First-principles data

With WC, we obtain for bismuth bromide (R-3) a calculated E<sub>g</sub> of 2.7 eV. Calculations on the V-Ru-Ir compound V<sub>4</sub>Ru<sub>4</sub>Ir<sub>5</sub> (I4/m) with r²SCAN+SOC yield a calculated E<sub>g</sub> of 0.0 eV.